First-principles data

compound  space group  system  functional  remark  result
Nb2O5 (niobium pentoxide)  P1, triclinic  W_Nb center, Wyckoff position 1a (0.71, 0.47, 0.0)  r2SCAN with HSE06 band edges  Its formation energy is below zero at every Fermi level, so either the crystal takes up this defect in bulk, or a competing phase that would limit it isn't listed  E(+/0) - E_VBM 3.04 eV; E_CBM - E(+/0) 0.01 eV
CdZnO2  Pna21  interstitial H  DD-RSH-CAM  -  E(+/0) - E_VBM 2.44 eV; E_CBM - E(+/0) 0.02 eV
Cd2Ge2As3P  C2  O on As's site, site 4c at 0.25 0.26 0.72  r2SCAN+rVV10 with HSE06 band edges  further charges may be stable  E(+/-) - E_VBM 0.39 eV; E_CBM - E(+/-) 0.42 eV
α-Al2O3  R-3c  C on Al's site next to Mg on Al's site  hybrid DFT (HSE06)  -  E(0/-) - E_VBM 5.20 eV; E_CBM - E(0/-) 2.90 eV; E(-/2-) - E_VBM 5.45 eV; E_CBM - E(-/2-) 2.66 eV
Bi6MgO16S2  C2, monoclinic  Mg_Bi center, Wyckoff 4c, x = 0.02, y = 0, z = 0.69  r2SCAN with HSE06 band edges  further charges may be stable  E(0/-) - E_VBM 1.16 eV; E_CBM - E(0/-) 3.14 eV
GeIrSe  P2_1, monoclinic  Cl_Se center, Wyckoff position 2a (0.34, 0.26, 0.94)  hybrid DFT (HSE06)  -  E(+/0) - E_VBM 0.77 eV; E_CBM - E(+/0) 0.58 eV; E(0/-) - E_VBM 0.89 eV; E_CBM - E(0/-) 0.46 eV
SrSc2S4  Pnma  Zr on Sc's site, site 4c at 0.08 0.25 0.9  DD-RSH-CAM  further charges may be stable  E(+/0) - E_VBM 2.40 eV; E_CBM - E(+/0) 0.37 eV
BaCu2GeS4  P3_121, trigonal  La_Ba center  DD-RSH-CAM  -  E(+/-) - E_VBM 2.70 eV; E_CBM - E(+/-) 0.37 eV
LiGaSi2O6  C2/c  Li vacancy  hybrid DFT (HSE06)  further charges may be stable; The perfect crystal gains by a distortion that a defect or a carrier set off in another calculation, so it is probably unstable at 0 K, and these numbers are for the undistorted form  E(0/-) - E_VBM 0.82 eV; E_CBM - E(0/-) 5.70 eV
YAlO3  Pnma  Al on Y's site  DD-RSH-CAM  -  E(2+/+) - E_VBM 1.74 eV; E_CBM - E(2+/+) 7.20 eV; E(+/0) - E_VBM 1.86 eV; E_CBM - E(+/0) 7.08 eV; E(0/2-) - E_VBM 7.05 eV; E_CBM - E(0/2-) 1.89 eV
wurtzite aluminum nitride  P6_3mc, hexagonal  Ca_Al–Li_Al center  PBE0  the host may rearrange around Ca_Al–Li_Al(+1)  E(+/0) - E_VBM 0.97 eV
AsCdPSi  Cc, monoclinic  O_As center  hybrid DFT (HSE06)  -  E(+/-) - E_VBM 1.30 eV; E_CBM - E(+/-) 0.52 eV
monoclinic hafnium oxide  -  Ba_Hf–S_O center  DFT (r2SCAN)  -  E(2+/0) - E_VBM 1.53 eV; E(0/2-) - E_VBM 1.97 eV
Mo4O16Rb4Th  C2/c, monoclinic  Y_Th center  DD-RSH-CAM  -  E(+/0) - E_VBM 2.41 eV; E_CBM - E(+/0) 4.84 eV; E(0/-) - E_VBM 2.66 eV; E_CBM - E(0/-) 4.59 eV
ordered Hf0.5Zr0.5O2  P2_1, monoclinic  Sb_Zr center  r2SCAN with HSE06 band edges  -  E(+/-) - E_VBM 3.15 eV; E_CBM - E(+/-) 2.56 eV
LiCaTmF6  P42nm  F vacancy, site 4c at 0.2 0.2 0.51  r2SCAN with HSE06 band edges  further charges may be stable; 4f levels left out  E(+/0) - E_VBM 7.59 eV; E_CBM - E(+/0) 1.66 eV; E(0/-) - E_VBM 8.34 eV; E_CBM - E(0/-) 0.91 eV
sarabauite CaO10S6Sb10  -  Te_Sb center, 8f (0.23, 0.41, 0.13)  DD-RSH-CAM  The perfect crystal gains by a distortion that a defect or a carrier set off in another calculation, so it is probably unstable at 0 K, and these numbers are for the undistorted form  E(+/-) - E_VBM 1.50 eV; E_CBM - E(+/-) 1.39 eV
Lu4O12Zr3  P1, triclinic  Zr_i center  r2SCAN with HSE06 band edges  -  E(+/0) - E_VBM 4.56 eV; E_CBM - E(+/0) 1.39 eV; E(0/-) - E_VBM 4.84 eV; E_CBM - E(0/-) 1.11 eV
AuBaLaSe2Te  Cmcm, orthorhombic  V_La center  r2SCAN+rVV10 with HSE06 band edges  further charges may be stable  E(+/3-) - E_VBM 0.31 eV; E_CBM - E(+/3-) 1.45 eV
ordered Sb2Se1.5S1.5  Pmc2_1, orthorhombic  F_Se center, Wyckoff position 2a (0, 0.05, 0.69)  r2SCAN+rVV10 with HSE06 band edges  -  E(+/-) - E_VBM 1.28 eV; E_CBM - E(+/-) 0.22 eV
diamond-cubic Ge  Fd-3m  B on Ge's site next to S on Ge's site  hybrid DFT (HSE06)  -  E(+/0) - E_VBM 0.41 eV; E_CBM - E(+/0) 0.34 eV
K6Na3GaSb4  P63/mmc  Sb vacancy, site 2a at 0 0 0  r2SCAN+rVV10 with HSE06 band edges  further charges may be stable  E(3+/2+) - E_VBM 0.02 eV; E_CBM - E(3+/2+) 1.36 eV; E(2+/+) - E_VBM 0.69 eV; E_CBM - E(2+/+) 0.69 eV; E(+/0) - E_VBM 1.35 eV; E_CBM - E(+/0) 0.03 eV
1T-zirconium disulfide  P-3m1, trigonal  Ni_Zr center  hybrid DFT (HSE06)  further charges may be stable  E(0/-) - E_VBM 0.51 eV; E_CBM - E(0/-) 1.20 eV; E(-/2-) - E_VBM 0.65 eV; E_CBM - E(-/2-) 1.07 eV
CsHgLiTe2  I-4m2, tetragonal  V_Hg center  hybrid DFT (HSE06)  further charges may be stable  E(2+/0) - E_VBM 0.27 eV; E_CBM - E(2+/0) 1.23 eV; E(0/2-) - E_VBM 0.74 eV; E_CBM - E(0/2-) 0.76 eV